| Formula | Symmetry | System | Theory | Result |
|---|---|---|---|---|
| monoclinic Sn$_{2}$ZnMgAs$_{4}$ | Pc | - | HSE06 | lowest Γ-point phonon frequency excluding acoustic modes (imaginary reported as negative) 48.31 cm^-1 |
| NaIn2GaBr4 | P2/m | - | PBEsol | lowest Γ-point phonon frequency excluding acoustic modes (imaginary reported as negative) 18.50 cm^-1 |
| cubic AlCu | Pm-3m | (001) plane strained biaxially by +2.4% | BEEF-vdW | lowest Γ-point phonon frequency excluding acoustic modes (imaginary reported as negative) 238.4 cm^-1 |
| cubic Cu$_{2}$ZrY | Fm-3m | - | PBEsol | lowest Γ-point phonon frequency excluding acoustic modes (imaginary reported as negative) 88.16 cm^-1 |
| tetragonal VLi$_{2}$RbO$_{4}$ | I-42m | keeping the KLi$_{2}$VO$_{4}$ lattice | PBEsol | lowest Γ-point phonon frequency excluding acoustic modes (imaginary reported as negative) 116.8 cm^-1; average high-frequency dielectric constant 3.390; directionally averaged long-wavelength refractive index 1.841; birefringence (n$_{e}$ − n$_{o}$) 0.050 |
| rhombohedral Sc$_{2}$LaN | R-3m | - | PBEsol | lowest Γ-point phonon frequency excluding acoustic modes (imaginary reported as negative) 14.67 cm^-1 |
| hexagonal Hf$_{2}$S (dihafnium sulfide) | P6$_{3}$/mmc | (10-10) plane strained biaxially by -1.2% | PBEsol | lowest Γ-point phonon frequency excluding acoustic modes (imaginary reported as negative) 75.62 cm^-1 |
| hexagonal RhLaGe | P-6m2 | - | PET-OMat-S (machine-learned potential) | lowest Γ-point phonon frequency excluding acoustic modes (imaginary reported as negative) 45.23 cm^-1 |